- cubic Ag₄As₃Mg₄Sb [P4̄3m]: DFT-LDA (remark: doubtful: it includes the strain energy of another functional's geometry) energy of mixing from MgAgSb and MgAgAs in the F-43m structure 11.84 meV/atom